[r2SCAN] Ru5PdGa5Pb (C2, monoclinic), near configuration: shortest distance between the two Pb atoms = 3.071 Å